Simulation summary

Calculations on Ti$_{3}$ZnIn$_{2}$ (#123) with PBEsol yield an atomic volume of 17.2 Å³/atom.